First-principles data

We ran a learned potential, on a structure that the potential relaxed and DFT didn't on orthorhombic Li2Ca2S3 (lithium calcium sulfide) (Cmmm, #65) and found that its MLIP-relaxed volume (no DFT relaxation) is 24.08 Å^3/atom, its E_f (MLIP energy and geometry, not DFT-relaxed) is -1.852 eV atom⁻¹ and its energy relative to competing phases from a machine-learning potential, on a geometry optimized with the potential but not with DFT is 228 meV per atom.
When trigonal intermetallic Ti4V7Al (P-3m1, #164) is calculated with DFT-r2SCAN, the computed band gap Eg is 0.00 eV.